clean anatase TiO2(001), etch step CH3F(g) → CH3 (on 1 O) + F (on 1 Ti), with the surface's Ti-O parted (CH3F breaking its C-F bond), surface unit cell of 1.28 nm² | r2SCAN+rVV10 (remark: the saddle covers only a later part of the step; the surface is metastable, as it has a lower form) | QTAIM charge of the reacting Ti atom in the transition state: 2.33 e | QTAIM charge of the reacting O atom in the transition state: -0.92 e | QTAIM charge of the reacting C atom in the transition state: 0.19 e | QTAIM charge of the reacting F atom in the transition state: -0.64 e